Calculated properties

Crystal  System  Theory  Remark  ⁷¹Ga quadrupolar coupling constant C_Q [MHz]  Asymmetry parameter η of the electric field gradient tensor
low-density amorphous InGaZnO₄ (5.24 g/cm³)  Ga atom (neighbours O at 1.83, 1.85 and 1.93 Å; H at 1.57 Å; nearest metal Ga at 2.99 Å; 1.57 Å from the defect) at an O vacancy holding two H (charge 0; as two H on metals; the missing O was bonded to 2 Ga and 1 Zn; nearest metals Zn at 1.7 Å, Ga at 2.0 Å, Ga at 2.7 Å, Zn at 2.8 Å and Zn at 3.5 Å)  r²SCAN  such values missed their lab check; a learned potential made the glass; includes a lasting rearrangement of the glass; the sign means little, as η is near 1  17.2  0.92